DFT results

At the r2SCAN level, orthorhombic Fe2Pd3CuAl6 in No. 71 shows an incompressibility of 150 GPa.
At the r2SCAN level, Ga5Al3As8 in P-4 shows an incompressibility of 74 GPa.